HSE06 predicts that anti-K2NiF4-type Ca4Bi2O has a computed smallest valence-to-conduction band separation at the same k-point of 1.76 eV, a computed electronic band gap Eg with SOC included of 0.89 eV, a ρ of 5.31 g/cm3 and a formation energy with respect to competing phases of -53 meV per atom. HSE06 gives Ca3InN3 [P63/m] a computed smallest valence-to-conduction band separation at the same k-point of 1.80 eV. HSE06 predicts that ordered BeSnAs1.5P0.5 [C2] has a computed smallest valence-to-conduction band separation at the same k-point of 1.54 eV. r2SCANh predicts that LaPaS4 [R-3m] has a computed smallest valence-to-conduction band separation at the same k-point of 2.66 eV, a computed electronic band gap Eg with SOC included of 2.33 eV, a ρ of 5.70 g/cm3 and a formation energy with respect to competing phases of -39 meV per atom.